Simulation summary

LDA run on V3Zn (Cmmm) finished: density of electronic states g(E) within roughly 0.2 eV on either side of the Fermi level = 0.962 states/eV per atom, average vF = 3.290 10⁵ m/s